Simulation summary

compound; symmetry; case; theory; remark; result
ordered CuInTe1.5S0.5; C2; -; HSE06; -; average volume per atom 28 Å^3/atom
U2IrC2; I4/mmm; -; r²SCAN; -; "near-Fermi-level density of states (DOS, window half-width ≈ 0.2 eV) 0.766 states/eV per atom; spin polarization around the Fermi energy 66.99 %; max. atomic spin moment m_s 1.151 μ_B"
HfSn4S8Se2; C2/m; biaxially strained by +3% in the (001) plane; rev-vdW-DF2; -; "E(ε) − E(0) 8.847 meV/atom; mean biaxial stress (tension positive) 1.899 GPa"
C6H8FNS2; P41; -; SevenNet-0+D3(BJ) (machine-learned potential); -; frequency of the lowest Γ-point optical mode (negative values denote imaginary frequencies) 35.76 cm^-1
Ca4ZnSe5; R-3m; -; PBEsol; -; formation enthalpy -1.7 eV/atom
MgTaRu2; Fm-3m; -; MN12-SX; -; theoretical bandgap energy 0.0 eV
ordered HfZrMo0.75W0.25Ir; P-43m; biaxially strained by +3% in the (001) plane, cell otherwise fixed; r²SCAN; -; theoretical bandgap energy 0.0 eV
Mg2Cu4SiGeS6Se2; Cm; at 5 GPa; OFR2; -; hole effective mass m_h* harmonically averaged over directions 0.536 mₑ
Ir7Hg; Fm-3m; biaxially strained by -0.5% in the (111) plane; r²SCAN; -; "near-Fermi-level density of states (DOS, window half-width ≈ 0.2 eV) 0.959 states/eV per atom; E(ε) − E(0) 1.531 meV/atom; mean biaxial stress (tension positive) -3.310 GPa"
Sr2PdH4; I4/mmm; -; vdW-DF-cx; -; electron band mass 0.44 mₑ
V2InO6; C2/m; -; SevenNet-l3i5 (machine-learned potential); -; average volume per atom 12 Å^3/atom
AuSn; P4/mmm; -; rSCAN; -; "near-Fermi-level density of states (DOS, window half-width ≈ 0.2 eV) 0.421 states/eV per atom; average electron speed at the Fermi level 12.44 10⁵ m/s"
Sr2Ag2PtO2Se2; I4/mmm; -; MACE-MPA-0 (machine-learned potential); doubtful: it relaxed to a cell whose proportions differ from the given one's by over 8%; frequency of the lowest Γ-point optical mode (negative values denote imaginary frequencies) -191.0 cm^-1
Ru5Ir; Cmmm; on the lattice of Fe5Ir; r²SCAN; -; near-Fermi-level density of states (DOS, window half-width ≈ 0.2 eV) 1.300 states/eV per atom
Ca2CO4; Pnma; -; r²SCAN; -; average volume per atom 12 Å^3/atom
In2WO6; I-42m; -; LDA; -; elastic-constant Debye temperature T_D 363.0 K